First-principles data

* BaVO2S (Pmm2, orthorhombic), ferromagnetic (001) planes stacked antiferromagnetically: DFT-PBEsol density of states within about 0.4 eV of the Fermi level 0.454 states/eV per atom, largest spin moment on one atom 0.657 μB, energy relative to the ferromagnetic start 4.75 meV per V atom
* LaPdFeGe2 (F222): PET-OMat-S (machine-learned potential) energy of formation -0.63 eV per atom